{"compound": "Ag₃Au₂Y₃", "space_group": "P6̄2m", "method": "MS-PBEl", "remark": "doubtful: it includes the strain energy of another functional's geometry", "formation energy per atom [eV/atom]": -0.63}
{"compound": "ZnSn₂PbTe₄", "space_group": "P4mm", "system": "pressurized to 4 GPa", "method": "DFT (PBEsol)", "mean atomic volume [Å³/atom]": 27.7}